Computed values

When Mg₂CdHgTe₄ (I-4) (-3% (001) biaxial strain) is calculated with GLLB-SC, the computed band gap Eg is 2.15 eV.
We ran r2SCAN+D3(BJ) on C20H18 (C2) and found that its CBM effective mass is 3.02 m_e.
We ran SevenNet-0 (machine-learned potential) on Pb6Mg2TeSSe6 (I4mm) and found that its ΔEf is -0.66 eV atom⁻¹.
We ran GGA-PBEsol on H-phase Ti₂AlC and found that its average volume per atom is 13.6 Å^3/atom.
We ran HSE12s on SrYFe₂O₅ (P4/mmm) and found that its computed band gap Eg is 0.00 eV.
We ran DFT-LDA on Mg₂NiCd (Fm-3m) (in the Mg₂NiCu lattice) and found that its magnetic moment is 0.00 μB/atom.
We ran GGA-PBEsol on TiRhCoCu (Pmmm) and found that its ΔEf is -0.39 eV atom⁻¹.
We ran HSE12 on ruthenium tetraphosphide (RuP₄) (C222₁) and found that its computed Eg^dir is 2.182 eV and its hole conductivity effective mass (directional harmonic mean) is 0.391 m_e. As measured, RuP4 (r, CdP4 type, P21/c) has a band gap of 0.38 eV (powder, 300 to 500 K, thermal gap, twice the resistivity activation energy, resistivity vs temperature).
When Ca3Fe2O6 (R-3c) is calculated with r²SCAN, the crystallographic density Dx is 4.363 g/cm3, the mean nearest-neighbour distance is 2.050 angstrom, the unit-cell parameter a is 9.099 angstrom, the unit cell dimension c is 10.44 angstrom and the mean Fe-site bond distance (CN = 6) is 1.998 angstrom.
We ran GFN1-xTB (tight binding) on ordered ZrS₁.₅Se₀.₅ (Fmm2) (P = 12 GPa) and found that its N(E) within ~0.2 eV of EF is 1.036 states/eV per atom.
We ran r²SCAN on In3Al2P2Sb3 (R3m) (+2.4% uniaxial strain along [1-100]) and found that its strain energy is 4.075 meV/atom and its uniaxial stress (+ tensile, − compressive) is 1.892 GPa.
We ran GGA-PBEsol on BaSr₂Sc₄O₉ (R-3m) and found that its second-order elastic constant C13 is 59.94 GPa, its second-order elastic constant C33 is 291.3 GPa, its second-order elastic constant C44 is 35.05 GPa, its Voigt-Reuss-Hill Poisson ratio ν_VRH is 0.298, its polycrystalline longitudinal sound velocity is 6.608 km/s and its shear sound speed (polycrystalline) is 3.542 km/s.
When brookite TiO2 (Pbca) is calculated with GGA-PBEsol, the hole conductivity effective mass (directional harmonic mean) is 1.459 m_e. As measured, TiO2 (anatase, I41/amd) has a hole mass of 0.8 m_e.
When Li₃AgCl₄ (R3m) is calculated with GGA-PBEsol, the average volume per atom is 21.4 Å^3/atom.
We ran PET-OMat-S (machine-learned potential) on Mg₃La₃Pt₂Ag (P-62m) and found that its second-order elastic constant C44 is 27.47 GPa, its Voigt-Reuss-Hill Poisson ratio ν_VRH is 0.341, its polycrystalline longitudinal sound velocity is 3.406 km/s, its shear sound speed (polycrystalline) is 1.675 km/s and its Debye temperature from elastic constants is 192.8 K.
When PtCo3Al4 (Im-3m) is calculated with PBEsol+DMFT, the computed band gap Eg is 0.00 eV.
When PtNi8CuSn2 (P3m1) is calculated with GGA-PBEsol, the N(E) within ~0.4 eV of EF is 1.175 states/eV per atom.
When CdGeS₂ (P4/mmm) is calculated with r²SCAN, the average volume per atom is 20.0 Å^3/atom.
We ran GGA-PBEsol on CrNi2 (Pnma) and found that its crystallographic density Dx is 8.903 g/cm3, its mean nearest-neighbour distance is 2.424 angstrom, its unit-cell parameter a is 4.206 angstrom, its unit-cell parameter b is 4.006 angstrom, its unit cell dimension c is 7.500 angstrom and its mean Ni-site bond distance (CN = 12) is 2.460 angstrom.
When Cd₂ZnS₂Se (Imm2) is calculated with r²SCAN, the ΔEf is -0.82 eV atom⁻¹.
We ran rVV10 on NiTa2F12 (P-1) and found that its average volume per atom is 13.6 Å^3/atom.
When Ga₃Al₂P₄Sb (R3m) ((11-20) in-plane biaxial strain of -2.25%, no out-of-plane cell relaxation) is calculated with r²SCAN, the optical reflectivity at a wavelength of 589 nm is 30.58 %, the index of refraction n for 589 nm light is 3.473, the k at 589 nm is 0.059, the index of refraction n for 193 nm light is 1.563 and the k at 193 nm is 2.848.
We ran GGA-PBEsol on Mn₂FeZnC (P4/mmm) (remark: without LO-TO splitting) and found that its highest Γ-point phonon frequency is 767 cm-1.
When Na₂Sc₂As₂O (I4/mmm) (uniaxial strain ∥ [001]: +1.2%) is calculated with r²SCAN, the N(E) within ~0.2 eV of EF is 0.063 states/eV per atom, the strain energy is 0.575 meV/atom and the uniaxial stress (+ tensile, − compressive) is 0.853 GPa.